DFT results

According to RPBE + Boltzmann transport with electron-phonon scattering, CoPtO2 (space group R-3m) (remark: the same calculation in r2SCAN missed its lab check; may not be converged) has an electrical resistivity due to phonon scattering at 295 K, current along a of 3.13 micro-ohm cm, a phonon-limited electrical resistivity along c at 295 K of 959 micro-ohm cm, a phonon-limited electrical resistivity at 295 K from the direction-averaged conductivity of 4.69 micro-ohm cm and an electron mean free path at 295 K, ρλ/ρ$_{ph}$ of 39.3 nm.